- Ga7 La3 Ni4 in C2/m: r2SCAN imaginary part of the interband dielectric function at 3 eV 13, imaginary part of the interband dielectric function at 5 eV 8.0
- Rh5Zn4Sn in P4/mmm: r2SCAN per-atom electron population of the occupied Rh(4d) states 8.7, Rh 4d-band center vs. E_F (occupied states) -2.25 eV, per-atom electron population of the occupied Zn(3d) states 10, Zn 3d-band center vs. E_F (occupied states) -6.83 eV, per-atom electron population of the occupied Sn(5s) states 1.2, Sn 5s-band center vs. E_F (occupied states) -9.19 eV
- Ag5 Ba1 In1 in I-4m2: r2SCAN incompressibility 65 GPa
- Cr2 Li1 O6 Ta1 in R3: r2SCAN+U hole effective mass in the ab plane 15 mₑ, c-axis hole effective mass 30 mₑ